Q: What does r2SCAN ΔSCF on HSE06 geometries give for an N atom (bonded to 3 Si at 1.75 to 1.90 Å; 3.2 Å from the defect's centre; 3.1 Å into the amorphous Si3N4 from the interface) at an O vacancy (charge 0; 0.3 Å into the amorphous Si3N4 from the interface) in a stack of SiO2 on Si3N4 (remark: atoms' shifts narrowly missed their lab check; one small model of the interface)?
A: The N 1s CLS vs. mean BE inside defect-free a-Si3N4 is 0.39 eV.

Task: estimate the PBEsol ΔSCF on HSE06 geometries result for an N atom (bonded to 1 Ge at 1.87 Å and 3 Ga at 1.97 to 2.02 Å; bonded to the added Ge; 1.4 Å into the GaN from the interface at the Ga face (0001) of GaN) at a Ga dangling bond (backed by three N) with Ge in place of the Ga (charge +1; spin moment 1 μB; 0.7 Å into the GaN from the interface at the Ga face (0001) of GaN) in a stack of SiO2 on the polar faces of GaN (remark: atoms' shifts narrowly missed their lab check; one small model of the interface; the mean of any spin-split line).
Answer: N 1s XPS peak shift towards higher binding energy from the mean peak position inside defect-free GaN 0.52 eV

Task: estimate the HSE06 ΔSCF on r2SCAN+rVV10 geometries result for an N atom (bonded to 2 C and Sn; one of 3 alike) of intact adsorbed Sn(NMe2)4 on F-terminated Si(100)-(2×1) (one F per dimer atom) (adsorbate coverage of 0.85 per nm²) (remark: not checked against measurements; at best metastable, as a reacted form is lower).
Answer: N 1s core-level shift (CLS) referenced to N with 2 C and one Sn as bonded neighbors in the isolated Sn(NMe2)4 molecule 1.07 eV

Task: estimate the r2SCAN ΔSCF on r2SCAN+rVV10 geometries result for an N atom (in C2H6NSb; bonded to 2 C and Sb) of the adsorbed product of the step O-Sb(NMe2)2* + H → O-Sb(NMe2)* + HNMe2 (earlier: Sb(NMe2)3 binds at O-H and loses NMe2 as HNMe2) on SiO2(101) (α-cristobalite, single SiOH: 4.9 nm⁻²) (adsorbate coverage of 0.61 per nm²) (remark: not checked against measurements; the product may have lower forms; less sure, as electrons probably drifted into a level that the hole pulls down).
Answer: core-level N 1s binding-energy shift (relative to N bonded to 2 C and Sb in gaseous Sb(NMe2)3) 0.37 eV and final-state (screening) part of the N 1s shift (relative to N bonded to 2 C and Sb in gaseous Sb(NMe2)3) -0.64 eV

Q: What does PBEsol ΔSCF on r2SCAN+rVV10 geometries give for an N atom (bonded to C and Ta; accepting an H bond from O) of intact adsorbed Ta(NtBu)(NEt2)3 on am-Al2O3 with a surface OH concentration of 7.2 per nm² (adsorbate coverage of 0.45 per nm²) (remark: not checked against measurements; one small patch, and a learned potential made the glass; the surface is metastable, as it has a lower form; at best metastable, as a reacted form is lower)?
A: The core-level N 1s binding-energy shift (relative to N bonded to C and Ta in gaseous Ta(NtBu)(NEt2)3) is -0.52 eV.

Task: estimate the HSE06 ΔSCF on r2SCAN+rVV10 geometries result for an N atom (bonded to 3 H, and to Hf of the surface; donating an H bond to F) of intact adsorbed NH3 on a-HfO2 with F coverage of 6.7 nm⁻² (adsorbate coverage of 0.84 per nm²) (remark: not checked against measurements; one small patch, and a learned potential made the glass; the surface is metastable, as it has a lower form; a bond of the surface opens).
Answer: N 1s binding energy shift relative to N bonded to 3 H in gas-phase NH3 0.94 eV

Task: estimate the RPBE ΔSCF on r2SCAN+rVV10 geometries result for an N atom (bonded to C and W, and to Ta of the surface) of intact adsorbed W(NtBu)2(NMe2)2 on distorted form of the adsorbate-free c-TaN(100) surface (adsorbate coverage of 0.65 per nm²) (remark: not checked against measurements; the thin slab distorts; the surface is metastable, as it has a lower form; the slab is probably too thin, so it may be 0.4 eV off; at best metastable, as a reacted form is lower; a bond of the surface opens).
Answer: core-level N 1s binding-energy shift (relative to N bonded to C and W in gaseous W(NtBu)2(NMe2)2, after adding the adsorbate-free surface's work function) -1.14 eV

Q: What does r2SCAN ΔSCF on r2SCAN+rVV10 geometries give for an N atom (in C4H13N2OZr; bonded to 2 C and Zr) of the adsorbed product of the step O-Zr(NMe2)3* + H2O → O-Zr(NMe2)2(OH)* + HNMe2 (earlier: Zr(NMe2)4 binds at O-H and loses NMe2 as HNMe2) on amorphous InGaZnO4 with 6.9 OH per nm² (coverage 0.86 per nm²) (remark: not checked against measurements; one small patch, and a learned potential made the glass; the surface is metastable, as it has a lower form; the product may have lower forms)?
A: The N 1s binding energy shift with respect to N bound to 2 C and one Zr in gas-phase TDMAZr is -0.29 eV, the initial-state contribution to the N 1s core-level shift relative to N bonded to 2 C and Zr in gas-phase Zr(NMe2)4 is 0.46 eV and the screening contribution to the N 1s binding-energy shift relative to N bonded to 2 C and Zr in tetrakis(dimethylamido)zirconium vapour is -0.75 eV.

Task: estimate the HSE06 ΔSCF on r2SCAN+rVV10 geometries result for an N atom (bonded to 2 H and C, and to Si of the surface) of intact adsorbed aniline on clean hexagonal 4H-SiC(11-20) (adsorbate coverage of 0.93 per nm²) (remark: not checked against measurements).
Answer: ΔBE(N 1s) vs. N bonded to 2 H and C in C6H5NH2(g) 0.51 eV

Task: estimate the HSE06 ΔSCF result for an N atom (bonded to 1 H at 1.02 Å and 2 Si at 1.71 to 1.75 Å; 3.2 Å from the defect's centre; 2.2 Å into the amorphous Si3N4 from the interface at the N face (000-1) of GaN) at an N vacancy (charge +3; 5.3 Å into the amorphous Si3N4 from the interface at the N face (000-1) of GaN) in a stack of Si3N4/GaN system (polar GaN orientations) (remark: atoms' shifts narrowly missed their lab check; one small model of the interface; includes a wider rearrangement of the stack; includes this model's interface dipole).
Answer: N 1s XPS peak shift towards higher binding energy from the mean peak position inside defect-free GaN 1.10 eV

Q: What does HSE06 ΔSCF on r2SCAN+rVV10 geometries give for an N atom (in H3N2; bonded to H and N, and to Ga of the surface; accepting an H bond from O) of the adsorbed product of the step OH* + N2H4 → NHNH2* + H2O on hydroxylated β-Ga2O3(010), with 5.8 terminal OH and 5.8 bridging OH per nm² (coverage 0.73 per nm²) (remark: not checked against measurements; the product may have lower forms)?
A: The N 1s core-level shift with respect to N bound to 2 H and another N in gaseous N2H4 is -2.27 eV.

Task: estimate the r2SCAN ΔSCF on r2SCAN+rVV10 geometries result for an N atom (bonded to 2 C and Si, and to Cu of the surface) of intact adsorbed SiH2(NMe2)2 on pristine Cu(111) (adsorbate coverage of 1.14 per nm²) (remark: not checked against measurements).
Answer: core-level N 1s binding-energy shift (relative to N bonded to 2 C and Si in gaseous SiH2(NMe2)2, after adding the adsorbate-free surface's work function) -0.24 eV, initial-state part of the N 1s shift (relative to N bonded to 2 C and Si in gaseous SiH2(NMe2)2, after adding the adsorbate-free surface's work function) 2.33 eV and final-state (screening) part of the N 1s shift (relative to N bonded to 2 C and Si in gaseous SiH2(NMe2)2, after adding the adsorbate-free surface's work function) -2.57 eV

Task: estimate the r2SCAN ΔSCF result for the zinc–tin complex (Zn_Ga–Sn_Ga) in wurtzite GaN (No. 186) (charge 0, atom: N with 2 Ga at 1.93 Å, 1 Sn at 2.02 Å and 1 Zn at 2.04 Å, 2.0 Å from the defect) (remark: such values missed their lab check).
Answer: change in nitrogen 1s binding energy from its perfect-crystal value -0.07 eV, N 1s initial-state CLS vs. defect-free bulk 0.00 eV and screening contribution to the N 1s binding-energy shift with respect to the pristine crystal -0.07 eV

Q: What does HSE06 ΔSCF on r2SCAN+rVV10 geometries give for an N atom (in C9H17N2Zr; bonded to 2 C and Zr; accepting an H bond from O; one of 2 alike) of the adsorbed product of the step O-H* + ZrCp(NMe2)3 → O-Zr(C5H5)(NMe2)2* + HNMe2 on (0001) face of hexagonal-phase La2O3 after hydroxylation, with OH at an areal density of 10.0 nm⁻² (adsorbate coverage of 0.83 per nm²) (remark: not checked against measurements; one of several forms of this termination; the surface is metastable, as it has a lower form; the product may have lower forms; a little less sure, as it converged slowly)?
A: The ΔBE N 1s vs. isolated ZrCp(NMe2)3 molecule (N bonded to 2 C and Zr, 3-atom average) is -1.70 eV.

Task: estimate the r2SCAN ΔSCF on HSE06 geometries result for an N atom (bonded to 4 Ga at 1.93 to 1.97 Å; 2.3 Å from the defect's centre; 3.8 Å into the Al0.25Ga0.75N from the interface at the metal face (0001) of Al0.25Ga0.75N) at interstitial H (charge -1; 5.1 Å into the Al0.25Ga0.75N from the interface at the metal face (0001) of Al0.25Ga0.75N) in a stack of Si3N4 on the polar faces of Al0.25Ga0.75N (remark: atoms' shifts narrowly missed their lab check; one small model of the interface).
Answer: N 1s XPS peak shift towards higher binding energy from the mean peak position inside defect-free Al0.25Ga0.75N -0.54 eV

Task: estimate the PBEsol ΔSCF on r2SCAN+rVV10 geometries result for an N atom (in H3N2; bonded to H and N, and to 2 In of the surface) of the adsorbed product of the step OH* + N2H4 → NHNH2* + H2O on (111) facet of In2O3 in the bixbyite structure, hydroxylated to 3.4 bridging OH per nm² (adsorbate coverage of 0.56 per nm²) (remark: not checked against measurements; the product may have lower forms).
Answer: N 1s core-level shift with respect to N bound to 2 H and another N in gaseous N2H4 -2.60 eV